formula, space group, case, functional, remark, γ_surf [J/m2]
Pt2YGe, "Pnma, orthorhombic", "(110) surface plane, slab thickness = 7.6 Å", MACE-MPA-0 (machine-learned potential), -, 1.1
ZnNiHf2N, "P4/nmm, tetragonal", "(100) surface plane, slab thickness = 13.6 Å", r2SCAN+rVV10, doubtful: it includes the strain energy of another functional's geometry, 2.0
VRu3, P63/mmc, "(0001) surface, 4.2 Å film", r2SCAN+SOC, -, 2.4
ScYSb, "P4/nmm, tetragonal", "(100) surface plane, slab thickness = 6.4 Å", hybrid DFT (HSE06), doubtful: it includes the strain energy of another functional's geometry, 1.2
Co2WTi3, "P4/mmm, tetragonal", "(101) surface plane, slab thickness = 11.5 Å", r2SCAN+rVV10, -, 3.1
Cu2CaBaSi2, "P-3m1, trigonal", "(11-20) surface plane, slab thickness = 8.2 Å", DFT (r2SCAN), -, 1.0
SrGeV2O8, "C2/m, monoclinic", "(110) surface plane, slab thickness = 9.2 Å", hybrid DFT (HSE06), -, 0.8
Sc2YN3, "Cmcm, orthorhombic", "(100) surface plane, slab thickness = 11.4 Å", r2SCAN+D3(BJ), -, 1.9
In3Pd2PtY3, "P-62m, hexagonal", "(10-10) surface plane, slab thickness = 13.1 Å", MACE-MPA-0 (machine-learned potential), -, 1.1
Ge3Se2Te, P21/m, "(010) surface, 10.1 Å film", WC, doubtful: it includes the strain energy of another functional's geometry, 0.4
Sr2Ga2Al, C2/m, "(010) surface, 9.2 Å film", hybrid DFT (HSE06), doubtful: it includes the strain energy of another functional's geometry, 0.8
AlCoU, "P-62m, hexagonal", "(10-10) surface plane, slab thickness = 22.3 Å", DFT (r2SCAN), doubtful: it includes the strain energy of another functional's geometry, 1.8